DFT results

Task: estimate the r²SCAN with spin-orbit coupling result for Cs<sub>7</sub>SbTe<sub>2</sub> [#11].
Answer: spin splitting at the valence edge in r2SCAN 0.000 meV, linear coefficient of the valence edge's spin splitting in r2SCAN 0.00 eV Å, share of Rashba's pattern in the valence edge's spins in r2SCAN 0.00 %, spin splitting at the conduction edge in r2SCAN 0.000 meV and linear coefficient of the conduction edge's spin splitting in r2SCAN 0.00 eV Å

Q: What does r²SCAN+rVV10 give for LiAl<sub>2</sub>SbTe<sub>2</sub> [#119]?
A: The shear modulus is 18 GPa and the Young's modulus is 47 GPa.

Task: estimate the r²SCAN result for MnTi7O16 [P-1].
Answer: shear modulus 99 GPa and Young's modulus 260 GPa

Task: estimate the HSE06 result for wurtzite BeTe.
Answer: volume 22.3 Å³/atom

Q: What does LDA give for SrZn<sub>3</sub>Al<sub>2</sub> [#65]?
A: The net moment is 0.00 μB/atom.

Q: What does r²SCAN give for Sc<sub>2</sub>TaC<sub>3</sub> [#164]?
A: The energy of formation is -0.64 eV/atom.

Task: estimate the r²SCAN result for the (103) surface plane of LiCd<sub>2</sub>AlTe<sub>4</sub> [#82].
Answer: surface energy 0.39 J/m2

Task: estimate the BEEF-vdW, on RPBE's structures result for the (001) surface plane of Ta<sub>2</sub>Ni<sub>3</sub>Pd<sub>3</sub> [#11] (slab: large).
Answer: adsorption energy of C by BEEF-vdW 3.10 eV, adsorption energy of O by BEEF-vdW -1.13 eV and adsorption energy of C less that of O by BEEF-vdW 4.22 eV

Q: What does r²SCAN give for the (012) surface plane of Zr<sub>6</sub>ON<sub>2</sub> [#58]?
A: The surface energy is 2.18 J/m2.

Task: estimate the r²SCAN result for Zr<sub>3</sub>Ti<sub>3</sub>Mo<sub>4</sub>Te<sub>3</sub>Se<sub>4</sub>S<sub>13</sub> [#143].
Answer: energy of formation -1.22 eV/atom

Task: estimate the r²SCAN result for TiCoGe [#216].
Answer: density 6.70 g/cm³, energy above competing phases 121 meV/atom, cohesive energy 4.88 eV/atom and states at Fermi level 0.88 per eV per atom

Task: estimate the r²SCAN result for KNi<sub>10</sub>Ge<sub>5</sub> [#83].
Answer: energy of formation -0.14 eV/atom